Calculations on the point defect Fe_In in ZnInGaO4 (space group R3m, no. 160) (ordered model, neutral, 5 unpaired electrons) with r2SCAN yield a distance from Fe to O (the 3 nearest O) of 2.05 Å, a stretching force constant between Fe and O (the 3 nearest O) of 2.1 eV/Å², a distance from Fe to O (the 4th to 6th nearest O) of 2.11 Å and a stretching force constant between Fe and O (the 4th to 6th nearest O) of 0.8 eV/Å².